AgAlSiSe4 [I-4] (+2% uniaxial strain along [001]) was studied in MS-B86bl, where its average volume per atom equals 25.5 Å3/atom.